Simulation summary

With r²SCAN, we obtain for ordered Ta0.5Nb0.5O2 [P2_1/c, monoclinic] (ε_[100] = -3%, uniaxial) a volume per atom of 12 Å^3/atom.
Calculations on a sheet of GdYBr6 (under an in-plane biaxial strain of +1%) with HSE06 yield an IP of 8.4 eV.